Calculated properties

When CdHg3I2Br6 in #25 is calculated with LDA, the hole effective mass (harmonic mean over directions) is 0.536 m0 and the ΔE_mix vs. Pmm2 CdHg3I8 and Pmm2 CdHg3Br8 is 0.355 meV atom⁻¹.